DFT results

a-HfO₂ with a surface OH coverage of 6.7 per nm², tetrakis(dimethylamido)hafnium adsorbed on a full inhibitor layer of isopropanol (bound by iPrOH + OH* → C3H7O* + H2O; 5.0 per nm²), less one molecule per cell,, lateral cell area 1.19 nm², under 10 Pa of gas | transition-state theory on r²SCAN+rVV10 (remark: not checked against measurements; one patch of a glass that a learned potential made; with estimated vibrations) | log10 θeq of the intact molecule at 250 °C, neglecting reactions -9.1